Simulation summary

an SnS-type monolayer of Ge2SSe (Ge and S above, Ge and Se below), uniform polarization reversal at fixed lattice
functional: DFT (r2SCAN)
remark: not checked against measurements; the gap closes away from the polar form, so it's sensitive to the k-mesh
polarization switching barrier: 689.68 meV per 4-atom cell

an SnS-type monolayer of SnGeSe2 (Ge and Se above, Sn and Se below), uniform polarization reversal at fixed lattice
functional: r2SCAN+rVV10
remark: not checked against measurements
polarization switching barrier: 288.33 meV per 4-atom cell

monolayer SiGeSeTe in the SnS structure (Si, Te above, Ge, Se below), uniform polarization switching, lattice not relaxed along the path
functional: DFT-LDA
remark: not checked against measurements
polarization switching barrier: 18.13 meV per 4-atom cell

Janus monolayer PbGeS2 of SnS type with Ge–S in the top sublayer and Pb–S in the bottom sublayer, uniform polarization switching, lattice not relaxed along the path
functional: HSE06 on r2SCAN+rVV10 geometries
remark: not checked against measurements; not at this method's own saddle
polarization switching barrier: 207.79 meV per 4-atom cell